Computed values

Pt impurity at the Σ7 (21$\bar{3}$0)[0001] symmetric tilt grain boundary in hexagonal close-packed Ru, 0.61 nm² per solute atom by PBEsol (remark: only its sign in r2SCAN was checked against measurements; the host has moments that may be an artifact) => Δ(2γ_int) per solute atom in the Rice-Wang model, solute in the as-cleaved position (negative = embrittling) -0.23 eV
sigma-5 (310)[001] symmetric tilt grain boundary in fcc Rh with Ge impurity, 0.91 nm² per solute atom by r2SCAN (remark: only its sign was checked against measurements) => Rice-Wang change in cleavage work per impurity atom (negative when embrittling), impurity at its minimum-energy site on either cleaved surface -0.99 eV, work of separation with solute minus that without, per area (solute at the most stable site of either fracture surface) -0.17 J m⁻²
Mo (bcc) grain boundary (Σ3, twist, (110) plane) with Y solute, 0.84 nm² per solute atom by r2SCAN (remark: only its sign was checked against measurements) => Rice-Wang change in cleavage work per impurity atom (negative when embrittling), impurity at its minimum-energy site on either cleaved surface -2.62 eV, work of separation with solute minus that without, per area (solute at the most stable site of either fracture surface) -0.50 J m⁻²
Mn substituting for Al at the coincidence interface of Al-terminated θ-CuAl2(001) with Ti(0001), one solute atom per 1.08 nm², matched at 3:15 surface cells, rotated by 15°, Ti strained by 0.1% and -3.6% by PBEsol (remark: the same calculation in r2SCAN missed its lab check; an idealized interface, with no sites tried inside the Ti; the partner has distorted; the interface was relaxed in a higher electronic state; the conductor would break within itself first; the fracture surfaces are metastable) => change in ideal work of separation per segregant atom, Rice-Wang thermodynamic model, segregant on the CuAl$_{2}$ fracture surface (negative if embrittling) 0.04 eV
interfacial Ni at coincident Rh(111)/w-AlN(000$\bar{1}$) (N-terminated), 1 solute per 0.75 nm², 4:3 surface unit cell match, twist angle 30°, AlN strain -0.1% and -0.1% by r2SCAN (remark: this method missed its lab check; an idealized interface, with no sites tried inside the AlN) => Δ(2γ_int) per solute atom in the Rice-Wang model, solute on the Rh fracture surface (negative = embrittling) 0.14 eV, change in work of separation per unit area (solute on the Rh fracture surface) 0.03 J m⁻²
Cu_Ta at the (10$\bar{1}$2) twin boundary of WC-type TaN, 0.69 nm² per solute atom by r2SCAN (remark: not checked against measurements) => Δ(2γ_int) per solute atom in the Rice-Wang model, solute in the as-cleaved position (negative = embrittling) 0.86 eV, ΔW$_{sep}$ per unit area, no solute redistribution after cleavage 0.20 J m⁻², surface segregation energy from a substitutional site in bulk TaN, solute left at its as-cleaved site (negative if bound) -1.05 eV
Ir-site Si at the coincidence interface of IrAl(110) on O-terminated α-quartz SiO$_{2}$(0001), 1 solute per 1.27 nm², 10:6 surface unit cell match, twist angle 0°, SiO$_{2}$ strain 1.4% and -0.6% by RPBE (remark: the same calculation in r2SCAN missed its lab check; an idealized interface, with no sites tried inside the SiO2; the partner has distorted; a lower, rearranged form isn't counted; the conductor would break within itself first; the fracture surfaces are metastable; the bare oxygen-rich face may have a lower form) => change in ideal work of separation per segregant atom, Rice-Wang thermodynamic model, segregant on the IrAl fracture surface (negative if embrittling) 1.08 eV
Ru at the coincidence interface of Mo(110) with Ru(0001), area per solute 1.05 nm², surface cell ratio 15:16, relative rotation 24.7°, residual Ru strain 3% / 0.9% by r2SCAN (remark: this method missed its lab check; an idealized interface, with no sites tried inside the Ru) => Δ(2γ_int) per solute atom in the Rice-Wang model, solute on the Mo fracture surface (negative = embrittling) -0.20 eV, change in work of separation per unit area (solute on the Mo fracture surface) -0.03 J m⁻²
Mn incorporated on the Si sublattice where Si-terminated CoSi$_{2}$(111) meets Ru(0001) in a coincidence lattice, area per solute 0.86 nm², surface cell ratio 7:13, relative rotation 5.2°, residual Ru strain 2% / 2% by r2SCAN (remark: this method missed its lab check; an idealized interface, with no sites tried inside the Ru; the conductor would break within itself first) => Δ(2γ_int) per solute atom in the Rice-Wang model, solute on the Ru fracture surface (negative = embrittling) 1.56 eV, change in work of separation per unit area (solute on the Ru fracture surface) 0.29 J m⁻²
S-for-Si substitutional defect at the coincidence heterointerface between C54 TiSi$_{2}$(001) and N-terminated wurtzite AlN(000$\bar{1}$), one solute atom per 0.79 nm², matched at 4:9 surface cells, rotated by 0.1°, AlN strained by 2.5% and 1.9%, with a the shortest axis and c the longest by RPBE (remark: the same calculation in r2SCAN missed its lab check; an idealized interface, with no sites tried inside the AlN; may depend strongly on the coverage; the conductor would break within itself first; the fracture surfaces are metastable) => change in ideal work of separation per segregant atom, Rice-Wang thermodynamic model, segregant on the TiSi$_{2}$ fracture surface (negative if embrittling) -1.69 eV
Mo substituting for Si at the (101) twin boundary in MnP-type NiSi, one solute atom per 1.01 nm² by RPBE (remark: not checked against measurements; the fracture surfaces are metastable; may depend strongly on the coverage) => Rice-Wang change in cleavage work per impurity atom (negative when embrittling), impurity at its minimum-energy site on either cleaved surface 0.01 eV
Cu at the coherent interface of Rh(111) with Ru(0001), one solute atom per 0.75 nm², matched at 1:1 surface cells, rotated by 0°, Ru strained by -0.6% and -0.6% by RPBE (remark: the same calculation in r2SCAN missed its lab check; an idealized interface, with no sites tried inside the Ru; the conductor would break within itself first) => Δ(2γ_int) per solute atom in the Rice-Wang model, solute on the Rh fracture surface (negative = embrittling) -0.31 eV
C at the coincidence interface of Cu(111) with C-terminated 3C-SiC(-1-1-1), 1 solute per 0.72 nm², 13:9 surface unit cell match, twist angle 13.9°, SiC strain -1.4% and -1.4% by RPBE (remark: the same calculation in r2SCAN missed its lab check; an idealized interface, with no sites tried inside the SiC; includes a transfer of charge that parted faces wouldn't have) => change in ideal work of separation per segregant atom, Rice-Wang thermodynamic model, segregant on the SiC fracture surface (negative if embrittling) 0.04 eV
B in an interstitial site at the commensurate Al$_{3}$Sc(111)/low-quartz SiO$_{2}$(0001) interface with O termination on the SiO$_{2}$ side, 1 solute per 0.87 nm², 3:4 surface unit cell match, twist angle 30°, SiO$_{2}$ strain 1.7% and 1.7% by r2SCAN (remark: this method missed its lab check; an idealized interface, with no sites tried inside the SiO2; the partner has distorted; depends on the coverage, as the displaced atoms near their own image; the fracture surfaces are metastable; may depend strongly on the coverage; a lower structure may exist; the conductor would break within itself first; the bare oxygen-rich face may have a lower form) => change in ideal work of separation per segregant atom, Rice-Wang thermodynamic model, segregant on the Al$_{3}$Sc fracture surface (negative if embrittling) 0.76 eV, areal change in work of separation caused by the solute (negative if embrittling), solute on the Al$_{3}$Sc fracture surface 0.14 J m⁻²
substitution of Si by Mn at the coincidence interface formed by the Si-terminated (111) surface of CoSi$_{2}$ and the Ta-terminated (0001) surface of WC-type TaN, 1 solute per 0.86 nm², 7:12 surface unit cell match, twist angle 10.9°, TaN strain -2.2% and -2.2% by RPBE (remark: the same calculation in r2SCAN missed its lab check; an idealized interface, with no sites tried inside the TaN; the conductor would break within itself first) => change in ideal work of separation per segregant atom, Rice-Wang thermodynamic model, segregant on the CoSi$_{2}$ fracture surface (negative if embrittling) -0.53 eV
H at the Σ7 (111) twist grain boundary in fcc Cu, one solute atom per 1.16 nm² by RPBE (remark: only its sign in r2SCAN was checked against measurements) => Rice-Wang change in cleavage work per impurity atom (negative when embrittling), impurity at its minimum-energy site on either cleaved surface -0.53 eV